Computed values

| formula | space group | case | theory | remark | result |
|---|---|---|---|---|---|
| gaseous GeCl2(C2H4) | - | - | PBE0-D3(BJ) | - | dipole moment 3.51 D; HOMO energy -7.52 eV; calculated HOMO-LUMO gap 5.40 eV; zero-point energy 145.1 kJ/mol; standard entropy at 298 K 390 J/(mol K); harmonic wavenumber of the strongest infrared band 357 cm-1 |
| COOH(ads) → CO2(ads) + H(ads) on the Ru(10-15) surface | - | - | rev-vdW-DF2 | this method missed its lab check | activation barrier from the adsorbed reactant 0.75 eV |
| an adatom of Co on free-standing monolayer h-BN | - | - | HSE | a hybrid suits the metal reservoir poorly; not checked against measurements | formation energy when neutral (from hcp Co) 3.27 eV |
| α-quartz SiO2 | #154 | (Cu_i–B_Si) defect complex, charge -1, spin 1/2, about C2 symmetry, nucleus: Cu with 2 O at 2.07 Å and 1 Si at 2.34 Å, part of the defect and with the most spin | PBEsol on HSE06 geometries | transition-metal guests' couplings missed their lab check; this charge is never the stable one; the orbital term is left out, and may be large | axial ⁶³Cu hyperfine coupling b (A∥ = a + 2b) 29.9 MHz |
| solid Ru(C6H4F3S)(C5H5) | - | molecular crystal, space group P-1, 2 formula units per primitive cell | rev-vdW-DF2 | - | density 2.012 g/cm³; lowest optical phonon wavenumber at Γ 26 cm-1 |
| dissociation of adsorbed Ta(HBr)(NH2)Br3 to adsorbed Ta(NH2)Br3 and HBr on N-terminated ε-TaN(10-11) | - | - | rev-vdW-DF2 | this method missed its lab check; no saddle was found on the path | energy of the proposed path's top above the adsorbed reactant 0.06 eV |
| single Pd atom on freestanding pristine monolayer MoS2 in the 1H phase | - | - | rev-vdW-DF2 on r2SCAN+rVV10 geometries | the same calculation in r2SCAN+rVV10 missed its lab check; the top is a crossing of two electronic states | energy relative to the free atom (at the transition state for passing through) 3.20 eV |
| SiH4 adsorbed on AlN(0001), with OH on three in four of the top Al atoms and H2O on the rest | - | coverage 1.00 per nm², intact | r2SCAN+rVV10 | not checked against measurements; the slab has an unscreened polarization field; the surface is metastable, as it has a lower form | adsorption energy (negative if bound) -0.22 eV |
| Mg substituting for Mo at the (112)[1-10] symmetric tilt grain boundary in C11b MoSi2 | - | 1.22 solute atoms per nm² | LAK + Landauer transport | the same calculation in r2SCAN missed its lab check on pure metals' clean boundaries; the functionals differ widely on the added resistance; may not be converged; sensitive to the cell, as the crystal has few channels | specific resistance added to the clean boundary's 0.1 fΩ m²; specific resistance 16.5 fΩ m²; mean electron reflection probability 65.8 %; Landauer conductance per area 0.03982 ×10¹⁵ S/m² |
| ionizing electron collision that splits a free MnH molecule to give H + Mn⁺ + 2e | - | - | B2GP-PLYP-D3(BJ)//ωB97X-D3(BJ) | not checked against measurements; a ground state's spin is unsure | thermochemical threshold energy at 0 K 8.80 eV |
| Zn(C2H5)(acac)(a) → Zn(C2H5)(a) + acac(a) on iridium(111) | - | acac: acetylacetonate | harmonic transition-state theory on r2SCAN+rVV10//rev-vdW-DF2 | the same calculation in rev-vdW-DF2 missed its lab check on barriers | log10 of the forward rate constant in s⁻¹ (200 °C) 6.7; log10 of the forward rate constant in s⁻¹ (300 °C) 8.3; log10 of the forward rate constant in s⁻¹ (400 °C) 9.4; log10 of the backward rate constant in s⁻¹ (300 °C, per site at unit coverages) 10.5; log10 of the reaction probability per collision from the gas (300 °C) 0.0 |
| Ta2N | P-31m | interstitial H, under 1 bar of H2, if no compound forms | RPBE on rescaled r2SCAN geometries | not checked against measurements | log10 of the solubility in H atoms per host atom (100 °C) -9.3; log10 of the solubility in H atoms per host atom (400 °C) -6.8; log10 of the solubility in H atoms per host atom (800 °C) -5.6 |
| bare Si(100) slab with buckled Si–Si dimers in p(2×2) periodicity | - | reaction Ge2H6 → GeH3* + GeH3*, 1.18 nm² supercell, gas pressure 10 Pa | transition-state theory on r2SCAN+rVV10 | this method missed its lab check on sticking probabilities; a lower path may exist; with estimated vibrations | log10 of the prefactor of the reaction from the adsorbed state in s⁻¹ (250 °C) 14.0; log10 of the rate constant of the reaction from the adsorbed state in s⁻¹ (250 °C) 6.6 |
| Si-terminated TiSi(210) slab (bulk axes b < c < a) with adsorbed cyclic CH(SiI2)CHCHCHCH | - | - | rev-vdW-DF2 | some starts fell apart, so it may be short-lived | net Bader charge on the adsorbate -1.57 e; work function change on adsorption (one adsorbate per 0.97 nm²) -0.11 eV; highest harmonic wavenumber of the adsorbate 3115 cm-1 |
| monoclinic HfO2 | #14 | (H_i–F_O) defect complex, O site, CN = 3 (Hf), d_avg = 2.08 Å, M = 0 μB (q = 0), 1 μB (q = -1) | HISS | one charge is never the lowest (negative U); the host also self-traps holes; such values missed their lab check | emission width at 0 K (hole capture at charge -1) 0.56 eV |
| C | #227 | undissociated 60° dislocation, Burgers vector 1/2⟨110⟩, line along ⟨110⟩, glide plane (111), core structure: glide set, with a 5/7 ring and its core atoms paired along the line, dipole array with cores 12 Å apart | r²SCAN | the same calculation in HSE06 missed its lab check | highest filled level above the bulk valence band (with a bulk gap of 4.38 eV) 0.05 eV; lowest empty level above the bulk valence band (with a bulk gap of 4.38 eV) 3.38 eV |
| clean (100)-oriented MgO surface | - | Cl atom (bonded to Mo, and to Mg of the surface) of intact adsorbed MoO2Cl2, 0.71 nm⁻² coverage | PBEsol ΔSCF on r2SCAN+rVV10 geometries | its lab check passed, but had no case like this; a bond of the surface opens | core-level Cl 2p3/2 binding energy (from the vacuum level of the adsorbate-free surface, calibrated to one measured line) 203.25 eV |
| aqueous-phase attack of the OH⁻ ion that cleaves the Si–N bond of Si(NH2)3-NHSi(OH)3 (a cluster representing silicon nitride) | - | 3 additional explicit water molecules, 1 M etchant, associative mechanism | r2SCAN-D4/SMD//B3LYP-D4 | this method missed its lab check | Gibbs energy of the reactant complex relative to the separated reactants (25 °C) -10.5 kJ/mol; Gibbs energy of the first transition state relative to the separated reactants (Si-O forms and H transfer, 25 °C) 38.7 kJ/mol; Gibbs energy of the first intermediate relative to the separated reactants (adduct, 25 °C) 28.0 kJ/mol; Gibbs energy of the second intermediate relative to the separated reactants (adduct, 25 °C) -18.2 kJ/mol; Gibbs energy of the third transition state relative to the separated reactants (2 H transfers, 25 °C) 2.5 kJ/mol; Gibbs energy of the third intermediate relative to the separated reactants (adduct, 25 °C) -16.9 kJ/mol |
| H2O2-mediated Hf–O bond scission in the HfO2 model cluster Hf(OH)2F-OHf(OH)3 in water without cleavage of the etchant's O–O bond | - | plus 3 explicit H2O, etchant conc. 1 M, route beginning with attachment of the incoming group to the metal | PBE0-D3(BJ)/SMD//B3LYP-D4 | this method missed its lab check; includes the metal's uptake of water; the metal may hold too few waters; forms with a further bridge, which can be much lower, were left out | Gibbs energy of the reactant complex relative to the separated reactants (25 °C) -51.8 kJ/mol; Gibbs energy of the first intermediate relative to the separated reactants (with the bond whole and a new group other than water on the metal, 25 °C) -60.9 kJ/mol; Gibbs energy of the second intermediate relative to the separated reactants (with the bond whole and a new group other than water on the metal, 25 °C) -96.9 kJ/mol; Gibbs energy of the third transition state relative to the separated reactants (2 H transfers, 25 °C) -49.5 kJ/mol; Gibbs energy of the third intermediate relative to the separated reactants (with the bond whole and a new group other than water on the metal, 25 °C) -47.9 kJ/mol; Gibbs energy of the fourth intermediate relative to the separated reactants (with the bond whole and a new group other than water on the metal, 25 °C) -48.3 kJ/mol |
| gaseous GaF2(OH)⁻ | - | doublet, anion of: difluoro(hydroxo)gallium | ωB97X-D3(BJ) | - | Hirshfeld spin population on the hydroxo ligand 0.10 |
| Li | Fm-3m | r2SCAN structure | LAK + Boltzmann transport with a constant relaxation time | the same calculation in r2SCAN missed its lab check on Hall coefficients for a constant mean free path | ordinary weak-field Hall coefficient at 295 K (negative if electron-like) -1.22 ×10⁻¹⁰ m³/C |
| OH-terminated amorphous Al2O3 (7.2 OH nm⁻²) | - | reaction Hf(OtBu)4 → Hf(OtBu)3* + OtBu* (Hf(OtBu)4 = tetrakis(tert-butoxo)hafnium), 2.22 nm² periodic slab model | rev-vdW-DF2//r2SCAN+rVV10 | r2SCAN+rVV10 missed its lab check on barriers; one patch of a glass that a learned potential made; the saddle may be that of another motion; the slab has a lower form | transition-state energy (relative to the separated reactants) -0.83 eV |
| amorphous In-Ga-Zn-O (In:Ga:Zn = 2:1:2) | - | Ga atom (bonded to 4 O; 3.77 Å from the defect) at an O vacancy holding one H (charge -1; as H on metal; the missing O was bonded to 1 In, 1 Ga and 1 Zn; nearest metals Ga at 1.8 Å, Zn at 2.0 Å, In at 2.5 Å, Zn at 3.0 Å and Zn at 3.3 Å) | LAK on r2SCAN geometries | such values missed their lab check; a learned potential made the glass; it may ionize in a larger cell; metals trap two of the electrons, and in HSE06 such forms are almost never as stable as charge +1; includes a lasting rearrangement of the glass | quadrupole coupling C_Q of ⁷¹Ga -21.6 MHz |
| Sn on the Si site at the (110) twin boundary in MnP-type NiSi | - | 1.47 solute atoms/nm² | r2SCAN + Landauer transport | this method missed its lab check on pure metals' clean boundaries; may not be converged | specific resistance added to the clean boundary's 0.12 fΩ m²; specific resistance 1.29 fΩ m²; mean electron reflection probability 43.8 %; Landauer conductance per area 0.3400 ×10¹⁵ S/m² |
| reaction Ni(CH2CHCH2)(Cp)* + H* → Ni(Cp)* + CH3CHCH2* on Si-terminated NiSi2(111) | - | - | r2SCAN+rVV10//rev-vdW-DF2 | the same calculation in rev-vdW-DF2 missed its lab check; only an estimate, as no saddle converged | activation barrier from the separately adsorbed reactants 1.56 eV |
| CH3Cl(ads) → CH3(ads) + Cl(ads) on the Rh(211) surface | - | - | harmonic transition-state theory on rev-vdW-DF2 | this method missed its lab check on barriers | log10 of the forward rate constant in s⁻¹ (200 °C) 7.8; log10 of the forward rate constant in s⁻¹ (300 °C) 8.6; log10 of the forward rate constant in s⁻¹ (400 °C) 9.3; log10 of the backward rate constant in s⁻¹ (300 °C, per site at unit coverages) -5.0; log10 of the reaction probability per collision from the gas (300 °C) -0.1 |
| melt-quenched amorphous InGaZnO4 (quench rate 270 K/ps) | - | Zn atom (bonded to 4 O; 3.74 Å from the defect) at an O vacancy (charge 0; the missing O was bonded to 1 In and 2 Zn; nearest metals Zn at 1.4 Å, In at 1.7 Å, Zn at 1.8 Å, In at 3.2 Å and Zn at 3.5 Å) | r²SCAN | not checked against measurements; a learned potential made the glass; the structure isn't a minimum in HSE06; with the core hole its sign may differ | initial-state Zn 1s binding-energy shift (relative to its element's mean in the defect-free film) -0.18 eV; initial-state Zn 1s binding-energy shift (relative to the same atom without the defect) -0.03 eV |
| O atom elimination from MoOF2 upon gas-phase electron capture to leave the MoF2⁻ anion | - | - | r2SCAN-D4//ωB97X-D3(BJ) | not checked against measurements; a ground state's spin is unsure | thermochemical threshold energy at 0 K 5.54 eV |
| ZnSe | #216 | I replacing Se at the coherent twin interface with (111) twin plane, ortho-twin, in the +1 charge state | r²SCAN | not checked against measurements | segregation energy (on the site nearest the fault plane, negative if bound, from the side of the polar fault on which the guest's energy is lower) -0.013 eV |
| a-In-Zn-O (cation ratio In:Zn = 2:1) | - | O atom (bonded to 3 In and 1 Zn; 3.91 Å from the defect) at interstitial H (charge -1; as H on metal; nearest metals Zn at 1.7 Å, In at 1.8 Å, Zn at 3.0 Å, In at 3.2 Å and In at 3.3 Å) | r²SCAN | not checked against measurements; a learned potential made the glass; usually not the lowest form at this charge; without the cell's charged background, about 0.2 eV higher per unit of positive charge; with the core hole its sign may differ | initial-state O 1s binding-energy shift (relative to its element's mean in the defect-free film) 0.69 eV; initial-state O 1s binding-energy shift (relative to the same atom without the defect) 0.14 eV |
| β-Si3N4(0001) at a coverage of 6.0 F nm⁻² plus 6.0 NH nm⁻² | - | reaction Si* + F* + Si(CH3)3(OCH3)(g) → Si(OCH3)* + SiF(CH3)3(g) at a top Si atom (originally bonded to 3 N and 1 F), in-plane supercell area: 1.50 nm2 | HSE06-D3(BJ)//r2SCAN+rVV10 | not checked against measurements | reaction energy of the ligand's uptake -0.17 eV |
| Ruddlesden-Popper phase Sr2ZrO4 | - | Pbca, epitaxial (001) film, biaxial strain -2% | r2SCAN+rVV10 | not checked against measurements | effective coordination number of Zr 6; largest displacement of Zr from its ideal site 0.00 Å; largest displacement of O from its ideal site 0.43 Å |